La2ScPd4Si3 (P-4m2)
functional: r2SCAN
unit-cell parameter a: 4.293 Å
c: 10.46 Å